## pristine Ru(0001), reaction Ni(dmap)2 → C10H23N2NiO2* + H* (by C-H scission; Ni(dmap)2 = bis(1-dimethylamino-2-propoxo)nickel), cell footprint 1.57 nm²
r²SCAN+rVV10 results
Bader charge on the reacting Ru atom in the transition state: 0.05 e
Bader charge on the reacting C atom in the transition state: 0.13 e
Bader charge on the reacting H atom in the transition state: -0.01 e